Computed values

Ca5La2N10 (space group C2/m); r2SCAN; total magnetic moment per atom: 0.02 μB/atom
hexagonal EuHgPb (space group P6_3mc); r²SCAN+rVV10 (remark: the magnetic order is undecided); total magnetic moment per atom: 0.00 μB/atom
monoclinic Tl2ZnI4 (space group P2_1); PBE; total magnetic moment per atom: 0.00 μB/atom
cubic Ni3S2 (space group P2_13); r2SCAN; total magnetic moment per atom: 0.00 μB/atom